{"formula": "NaHF2", "sg": "R-3m", "case": "Pt substituting for Na, 1 in 8", "xc": "DFT-PBE", "net spin magnetisation per cell [μ_B]": 1, "maximum local spin moment [μ_B]": 0.805}